{"compound": "P2O2Se", "space_group": "I4/mmm", "method": "PBEsol", "volume per atom [Å³/atom]": 12.2}
{"compound": "Li2CoGeO4", "space_group": "P2/m", "method": "WC", "volume per atom [Å³/atom]": 8.9}
{"compound": "NaBH8O7", "space_group": "P-1", "system": "+1% (001) biaxial strain", "method": "PBE+D3(BJ)", "E_strain [meV per atom]": 0.054, "average in-plane normal stress (+ tensile, − compressive) [GPa]": 0.495}
{"compound": "Ge11Sn", "space_group": "Cm", "method": "PBEsol", "volume per atom [Å³/atom]": 23.9}
{"compound": "HfW2NbC4", "space_group": "Pmm2", "method": "PBE", "DOS within ~0.2 eV of EF [states/eV per atom]": 0.623}
{"compound": "CoPtSi2", "space_group": "P4mm", "method": "PBE", "remark": "doubtful: it includes the strain energy of another functional's geometry", "ΔHf [eV per atom]": -0.46}
{"compound": "TiSn2S6", "space_group": "P-3m1", "system": "+1.2% biaxial strain in the (0001) plane", "method": "LDA", "remark": "doubtful: the gap is so narrow that the bands may be inverted", "electron effective mass m* [m0]": 0.98}
{"compound": "RuIr3O8", "space_group": "R-3", "system": "+3% biaxial strain in the (11-20) plane", "method": "rSCAN", "remark": "doubtful", "DOS within ~0.4 eV of EF [states/eV per atom]": 0.617}
{"compound": "Ga3AlN4", "space_group": "P3m1", "system": "uniaxially strained by +2% along [0001], zero transverse strain", "method": "GFN1-xTB (tight binding)", "E_strain [meV per atom]": 3.057, "applied uniaxial stress (σ > 0 for tension) [GPa]": 3.766}
{"compound": "Re2Pb", "space_group": "I4/mmm", "method": "PBEsol", "density [g/cc]": 17.68, "mean nearest-neighbour distance [Å]": 2.701, "lattice parameter a [Å]": 2.996, "c-axis length [Å]": 12.13, "avg. NN distance at the Pb site (14 neighbors) [Å]": 3.186}
{"compound": "Zr2SnO3", "space_group": "P-6m2", "system": "in the Zr2PbO3 lattice", "method": "PBEsol", "DOS within ~0.2 eV of EF [states/eV per atom]": 0.573}
{"compound": "Zr3NbC4", "space_group": "Pm-3m", "method": "PET-OMat-S (machine-learned potential)", "G_Hill [GPa]": 167.1, "polycrystalline Young's modulus (Hill) [GPa]": 404.0, "C11 [GPa]": 487.6, "C12 [GPa]": 103.4, "C44 [GPa]": 152.2, "Poisson's ratio νH in the Hill approximation": 0.209}
{"compound": "AuAg2CuIn", "space_group": "R3m", "system": "2 GPa", "method": "r²SCAN", "volume per atom [Å³/atom]": 17.2}
{"compound": "CdSnS2", "space_group": "P4mm", "method": "LDA", "ΔHf [eV per atom]": -0.33}
{"compound": "Pb2Si4As3P3", "system": "sheet", "method": "LDA", "remark": "doubtful", "E_vac − E_VBM [eV]": 5.30}
{"compound": "HfGe2TiO8", "space_group": "C2/m", "system": "in the HfZr2TiO8 lattice", "method": "r²SCAN0", "calculated VBM–CBM gap [eV]": 3.41}